Nd(OH)Se (P2_1/m, monoclinic) by r2SCAN meta-GGA → conduction-band effective mass 1.10 m₀
Ca3YMn4O12 (Pm, monoclinic) by r2SCAN+U → elastic stiffness constant C44 121 GPa, elastic stiffness constant C55 76.5 GPa, elastic stiffness constant C66 106 GPa, elastic stiffness constant C15 5.1 GPa, elastic stiffness constant C25 -1.8 GPa, elastic stiffness constant C35 3.6 GPa
chalcopyrite cadmium germanium phosphide (I-42d, tetragonal) by r2SCAN shifted to the HSE06 gap → ordinary index n_o at 589 nm (E ⊥ c) 3.76, c-axis refractive index at 589 nm 3.79; vs measured: refractive index 3.1508 (at 10000 nm, in the basal plane), refractive index 3.1563 (single crystal, at 10600 nm, along c)
Mg2PdSn (P63/mmc) by r2SCAN meta-GGA → Fermi-level density of states 0.21 per eV per atom
TiIrPtGa (I-4m2) by r2SCAN meta-GGA → theoretical band gap with SOC 0.00 eV
RbTlAgF3 (P21/m) by r2SCAN shifted to the HSE06 gap → theoretical absorption onset energy minus bandgap 0.74 eV, direct absorption onset at α = 10 μm⁻¹ 3.08 eV, α_direct at λ = 589 nm 0.00 per μm, limiting efficiency of a 0.5-micrometre-thick solar cell based on the direct absorption spectrum 3.1 %
Cs3Cr2Cl7 (I4/mmm) by r2SCAN+U+rVV10 → atomic volume 28 Å³ per atom
Na3Ba3SbAs2 (P-62m, hexagonal) by r2SCAN with spin–orbit coupling → valence-band spin splitting 0.00 meV, conduction-band spin splitting 0.00 meV